DFT-r2SCAN run on Lu2ZrN3 (#139) finished: G = 166 GPa, E-modulus = 394 GPa
DFT-r2SCAN run on NiNbVO6 (#12) finished: G = 74 GPa, E-modulus = 190 GPa
DFT-r2SCAN run on LiTaW3Si8N16 (#160) finished: G = 67 GPa, E-modulus = 169 GPa
DFT-r2SCAN run on Ca3MgGeN4 (#52) finished: G = 53 GPa, E-modulus = 132 GPa
r²SCAN+rVV10 run on HgH2PO4 (#14) finished: G = 12 GPa, E-modulus = 32 GPa
r²SCAN+rVV10 run on TlIn3Te5 (R32) finished: G = 12 GPa, E-modulus = 30 GPa
r²SCAN+U run on K2Mn3Fe2O10 (C2/m) finished: G = 35 GPa, E-modulus = 91 GPa
r²SCAN+rVV10 run on PbSi2Se2 (#164) finished: G = 30 GPa, E-modulus = 76 GPa